Simulation summary

Crystal & Symmetry & Method & Centre of the filled Ag d states [eV] \\
\hline
AgBiTe2 & R-3m & r2SCAN meta-GGA & -4.08 \\